Simulation summary

[linear response in r2SCAN] ScOsB2 (Pnma): electron-phonon interaction constant λ = 0.54
[HSE06] AlGeTe₃ (R3̄, No. 148): theoretical minimum direct band gap = 1.79 eV, theoretical band gap including spin-orbit coupling = 1.49 eV
[r2SCAN] BaBS₃ (P1, No. 1): aa component of the lattice thermal conductivity tensor at 300 K (BTE with r2SCAN force constants) = 0.56 W/mK, component of the lattice thermal conductivity tensor along b at 300 K (DFT-r2SCAN, BTE) = 0.60 W/mK, c-axis lattice thermal conductivity at 300 K from the Boltzmann transport equation with r2SCAN = 0.55 W/mK, phonon mean-free-path at a normalised accumulated thermal conductivity of 0.5 at 300 K (Peierls–Boltzmann equation, r²SCAN) = 12.6 nm, mean κ_lat at 300 K with no phonon–isotope scattering (r2SCAN phonon BTE) = 0.59 W/mK, Γ_4ph/Γ_total of heat-carrying phonons at 300 K (r2SCAN, BTE) = 20.0 %
[r2SCAN] Na4Tl (I4/m): ΔEf = -0.08 eV per atom
[r2SCAN+U] Na₂Mn₃O₇ (P1̄, No. 2) (remark: without scattering by spins): orientation-averaged κph at 300 K with all elements monoisotopic (Boltzmann transport, r2SCAN with a Hubbard U correction) = 7.89 W/mK
[r2SCAN] Pd₃Ge₄ (R3̄m, No. 166): relative spread of the superconducting gap over the Fermi surface (r2SCAN, with any SOC correction) = 54 %, defect-free London length λL calculated with r2SCAN, including the spin-orbit correction if any = 45 nm, ξ0 (clean limit, r2SCAN + any SOC correction) = 86 nm, r2SCAN λ⟨ω²⟩ with spin-orbit correction where applied = 120 meV², ω_log = 6.8 meV
[r2SCAN+U] olivine FePO₄ (Pnma, No. 62): magnetization M = 0.00 μB/atom
[DD-r2SCANH with spin-orbit coupling] NaLiHfO₃ (C2/c, No. 15): theoretical energy gap = 7.59 eV
[r2SCAN] Hf3MoZn2 (P-3m1), (0001) surface: E_surf = 2.08 J m⁻²
[r2SCAN+U] orthorhombic CaVO₃ (Pnma, No. 62): theoretical energy gap = 0.34 eV
[derived from AMSET without the carriers' screening of phonons (r2SCAN's bands fitted to HSE06's, with spin-orbit coupling), and from the phonons' Boltzmann equation (r2SCAN)] Cd2GeSiP4 (I-4), temperature: 900, bands: hse06, carriers: holes, doping: 19: dimensionless figure of merit at 900 K, optimized over hole concentration, with the phonon thermal conductivity scaled from 300 K = 0.59
[LDA] (2 0 1) Ti₆IrGa surface (Pm3̄, No. 200): work function Φ = 4.20 eV